Crystal  Symmetry  Theory  Bare conduction-electron plasma energy Ep [eV]  Smallest principal Drude plasma energy ħω_p [eV]  Energy of the lowest-lying plasmon [eV]  Q_LSP (−ε′/ε″) at 633 nm  Fraction of incident sunlight absorbed by an opaque specimen [%]  Fraction of daylight transmitted by a 10-nm-thick film [%]
Mg8Pt2Au  Immm, #71  r2SCAN  5.71  4.84  12.62  1.2  26  37